Computed values

PBEsol's bands and phonons, by Fröhlich's formula run on Cs3Al2H3F6 [P6_3/m] finished: Fröhlich polaron coupling constant (electron or hole, whichever is larger) = 26.5